Crystal & System & Functional & Remark & Result \\
\hline
Ta(N(CH3)2)(NH2) adsorbed on N-terminated ε-TaN(10-11) & - & r2SCAN+rVV10//rev-vdW-DF2 & the same calculation in rev-vdW-DF2 missed its lab check & E$_{form}$ using solid Ta and CH$_{4}$, NH$_{3}$ and H$_{2}$ gases as references -0.57 eV \\
N_O in amorphous In-Ga-Zn-O (In:Ga:Zn = 1:1:2) & at an O site originally bonded to Zn at 1.93 Å, Zn at 2.01 Å, In at 2.08 Å, Zn at 2.11 Å, Fermi level at the conduction band minimum, against ½N2 and ½O2 & DD-PBE0 & a learned potential made the glass; not checked against measurements, and a related check on crystals missed; one site in one model & E$_{form}$, charge state +1 5.92 eV; E$_{form}$, charge state -1 3.70 eV \\